Computed values

Crystal, Space group, Method, Result
Li3LuBr6, R3, SevenNet-l3i5 (machine-learned potential), elastic constant C44 8.00 GPa; Poisson's ratio (Voigt–Reuss–Hill average) 0.293; polycrystalline longitudinal sound velocity 2.725 km s⁻¹; isotropic aggregate V_S 1.475 km s⁻¹; Θ_D (elastic) 164.9 K
Li3YAs2, "P-3m1, no. 164", PET-OMat-S (machine-learned potential), elastic constant C44 45.62 GPa; Poisson's ratio (Voigt–Reuss–Hill average) 0.187; polycrystalline longitudinal sound velocity 5.323 km s⁻¹; isotropic aggregate V_S 3.304 km s⁻¹; Θ_D (elastic) 417.0 K
Ca2Mg3Ag, "R-3m, no. 166", GGA-PBEsol, elastic constant C44 20.81 GPa; unscreened plasma energy averaged over polarisation directions 5.158 eV; free-carrier plasma energy in the ab plane 5.187 eV; ω_p ∥ c 5.099 eV; orientation-averaged ρλ product 13.76 10⁻¹⁶ Ω m²; in-plane ρλ product 13.44 10⁻¹⁶ Ω m²
Mg4PtZnGe2, "P-6m2, no. 187", PET-OMat-S (machine-learned potential), elastic constant C44 27.43 GPa; Poisson's ratio (Voigt–Reuss–Hill average) 0.328; polycrystalline longitudinal sound velocity 4.299 km s⁻¹; isotropic aggregate V_S 2.176 km s⁻¹; Θ_D (elastic) 273.5 K
Ag2HgSiTe4, "I-42m, no. 121", PET-OMAD-S (machine-learned potential), elastic constant C44 18.52 GPa; highest zone-center phonon frequency of the computed cell 337.4 1/cm; Poisson's ratio (Voigt–Reuss–Hill average) 0.358; polycrystalline longitudinal sound velocity 3.143 km s⁻¹; isotropic aggregate V_S 1.477 km s⁻¹; Θ_D (elastic) 157.9 K
MnAl5, P-62m, PET-OMat-S (machine-learned potential), elastic constant C44 56.50 GPa; Poisson's ratio (Voigt–Reuss–Hill average) 0.250; polycrystalline longitudinal sound velocity 7.244 km s⁻¹; isotropic aggregate V_S 4.183 km s⁻¹; Θ_D (elastic) 567.7 K
Ti2AgCu, P4mm, PET-MAD-S 1.6 (machine-learned potential), elastic constant C44 86.89 GPa; Poisson's ratio (Voigt–Reuss–Hill average) 0.303; polycrystalline longitudinal sound velocity 5.152 km s⁻¹; isotropic aggregate V_S 2.736 km s⁻¹; Θ_D (elastic) 364.4 K
MgPtSn, "F-43m, no. 216", LDA, elastic constant C44 30.71 GPa; Poisson's ratio (Voigt–Reuss–Hill average) 0.355; polycrystalline longitudinal sound velocity 3.942 km s⁻¹; isotropic aggregate V_S 1.869 km s⁻¹; Θ_D (elastic) 229.2 K
Cd2Zn3S3Se2, "R3m, no. 160", Stillinger-Weber (force field), elastic constant C44 28.48 GPa; Poisson's ratio (Voigt–Reuss–Hill average) 0.304; polycrystalline longitudinal sound velocity 4.891 km s⁻¹; isotropic aggregate V_S 2.597 km s⁻¹; Θ_D (elastic) 305.0 K
Fe6SnGe, P4/mmm, MACE-MPA-0 (machine-learned potential), elastic constant C44 104.3 GPa; Poisson's ratio (Voigt–Reuss–Hill average) 0.333; polycrystalline longitudinal sound velocity 5.218 km s⁻¹; isotropic aggregate V_S 2.613 km s⁻¹; Θ_D (elastic) 371.0 K
Hg2Zn3Se2Te3, "R3m, no. 160", PET-MAD-S 1.6 (machine-learned potential), elastic constant C44 17.80 GPa; Poisson's ratio (Voigt–Reuss–Hill average) 0.313; polycrystalline longitudinal sound velocity 3.342 km s⁻¹; isotropic aggregate V_S 1.744 km s⁻¹; Θ_D (elastic) 189.4 K
η-Ti3N2, R-3m, PET-OMat-S (machine-learned potential), elastic constant C44 58.69 GPa; Poisson's ratio (Voigt–Reuss–Hill average) 0.298; polycrystalline longitudinal sound velocity 7.830 km s⁻¹; isotropic aggregate V_S 4.202 km s⁻¹; Θ_D (elastic) 621.7 K
BaSn2Te3, P-3m1, PET-OMat-S (machine-learned potential), elastic constant C44 31.98 GPa; Poisson's ratio (Voigt–Reuss–Hill average) 0.262; polycrystalline longitudinal sound velocity 3.265 km s⁻¹; isotropic aggregate V_S 1.853 km s⁻¹; Θ_D (elastic) 184.4 K
Sr2SeF2, I4/mmm, PET-MAD-S 1.6+D3(BJ) (machine-learned potential), elastic constant C44 21.80 GPa; Poisson's ratio (Voigt–Reuss–Hill average) 0.257; polycrystalline longitudinal sound velocity 4.512 km s⁻¹; isotropic aggregate V_S 2.579 km s⁻¹; Θ_D (elastic) 312.0 K
Ti2Au3Ag, P4mm, GGA-PBEsol, elastic constant C44 78.64 GPa; largest single-site spin moment (m_max) 0.317 μ_B; unscreened plasma energy averaged over polarisation directions 2.276 eV; free-carrier plasma energy in the ab plane 2.517 eV; ω_p ∥ c 1.692 eV; orientation-averaged ρλ product 25.17 10⁻¹⁶ Ω m²
B2 LuPd, -, GGA-PBEsol, elastic constant C44 45.08 GPa; Poisson's ratio (Voigt–Reuss–Hill average) 0.335; polycrystalline longitudinal sound velocity 3.748 km s⁻¹; isotropic aggregate V_S 1.867 km s⁻¹; Θ_D (elastic) 231.6 K
Ca2YGa3, P4/mmm, PET-MAD-S 1.6 (machine-learned potential), elastic constant C44 46.80 GPa; Poisson's ratio (Voigt–Reuss–Hill average) 0.211; polycrystalline longitudinal sound velocity 4.358 km s⁻¹; isotropic aggregate V_S 2.637 km s⁻¹; Θ_D (elastic) 302.1 K
Nb2Ni2GeSi, "P4mm, no. 99", MACE-MPA-0 (machine-learned potential), elastic constant C44 94.32 GPa; Poisson's ratio (Voigt–Reuss–Hill average) 0.310; polycrystalline longitudinal sound velocity 6.214 km s⁻¹; isotropic aggregate V_S 3.260 km s⁻¹; Θ_D (elastic) 448.5 K
Sc5InN6, P-3m1, PET-OMAD-S (machine-learned potential), elastic constant C44 115.7 GPa; Poisson's ratio (Voigt–Reuss–Hill average) 0.222; polycrystalline longitudinal sound velocity 8.527 km s⁻¹; isotropic aggregate V_S 5.096 km s⁻¹; Θ_D (elastic) 746.5 K
Cu2InAlS4, "I-42m, no. 121", PET-OMAD-S (machine-learned potential), elastic constant C44 38.65 GPa; Poisson's ratio (Voigt–Reuss–Hill average) 0.346; polycrystalline longitudinal sound velocity 5.231 km s⁻¹; isotropic aggregate V_S 2.536 km s⁻¹; Θ_D (elastic) 316.2 K
ScAl2CNO, "R-3m, no. 166", SevenNet-l3i5+D3(BJ) (machine-learned potential), elastic constant C44 116.2 GPa; Poisson's ratio (Voigt–Reuss–Hill average) 0.239; polycrystalline longitudinal sound velocity 9.668 km s⁻¹; isotropic aggregate V_S 5.659 km s⁻¹; Θ_D (elastic) 839.3 K
Al2Zr2Zn, I4/mmm, PET-MAD-S 1.6 (machine-learned potential), elastic constant C44 91.74 GPa; Poisson's ratio (Voigt–Reuss–Hill average) 0.300; polycrystalline longitudinal sound velocity 5.473 km s⁻¹; isotropic aggregate V_S 2.924 km s⁻¹; Θ_D (elastic) 370.4 K
CsBrCl2, P63/mmc, LDA, elastic constant C44 -1.11 GPa
ZrAuGa2, "P4/mmm, no. 123", PET-MAD-S 1.6 (machine-learned potential), elastic constant C44 57.95 GPa; Poisson's ratio (Voigt–Reuss–Hill average) 0.297; polycrystalline longitudinal sound velocity 3.988 km s⁻¹; isotropic aggregate V_S 2.144 km s⁻¹; Θ_D (elastic) 274.9 K